HSE gives Tl₂PbCl₄ (#12) a highest zone-center phonon frequency of the computed cell of 196.0 cm-1.
r²SCAN predicts that Sc₂HfSe₄ (#65) has a density of states within about 0.2 eV of the Fermi energy of 0.480 states/eV per atom.
r²SCAN gives TaCoGe (#129) (under uniaxial strain of +1.5% in the [001] direction) a lattice parameter a of 3.656 Å, a c-axis length of 6.297 Å, a mass density of 12.33 g/cm^3, an average nearest-neighbour interatomic distance of 2.467 Å, a min. Ta–1NN distance of 2.651 Å and a distance from tantalum to the furthest atom in its first coordination sphere of 2.785 Å.
PET-OMAD-S (machine-learned potential) predicts that Cu6Ga2N (Fm-3m) has a heat of formation of 0.10 eV per atom.
HSE gives Na₂ThSb₂ (#164) a theoretical band-gap energy of 1.22 eV.
RPA@r2SCAN predicts that Li₂BaTiO₄ (#121) has a heat of formation of -2.84 eV per atom.
GGA-PBEsol predicts that Ta₂MoCo (#123) (remark: without LO-TO splitting) has a maximum zone-center phonon frequency (no LO-TO splitting) of 252 cm-1.
HSE12 predicts that Ni₆BSn₂ (#225) has an incompressibility of 183 GPa.
GGA-PBEsol gives RbI₂ (#12) a mean bond length between the Rb site and its 9 nearest neighbours of 3.832 Å.
LDA predicts that H₄PbNCl₃ (#146) (remark: doubtful) has a mean clamped-ion dielectric constant of 3.654, a n_avg (long-wavelength limit, mean over directions) of 1.911 and a ne − no of 0.101.
MS0 gives TaWN₂ (#174) an atomic volume of 11.1 Å^3/atom.
GGA-PBEsol gives GeC (P42/mnm) a total energy with respect to the R3m structure of 103.3 meV per atom.
HSE gives CrB-type yttrium monosilicide (under uniaxial strain of -1.6% in the [100] direction) a density of states within about 0.2 eV of the Fermi energy of 0.420 states/eV per atom, an average band velocity magnitude at EF of 5.583 10⁵ m/s, an E_strain of 2.523 meV per atom and a σ_uniaxial (tensile > 0) of -2.335 GPa.
r²SCAN predicts that NaGaAs (#12) (ε_biax = -3% in the (001) plane, all other strains zero) has an E_strain of 14.15 meV per atom and a ⟨σ∥⟩ (tension positive) of -3.510 GPa.
HSE predicts that BaCaPd (P21/m) (remark: without LO-TO splitting) has a maximum zone-center phonon frequency (no LO-TO splitting) of 172 cm-1.
GGA-PBEsol predicts that MoSi5Ge6 (P3m1) has an atomic volume of 21.4 Å^3/atom.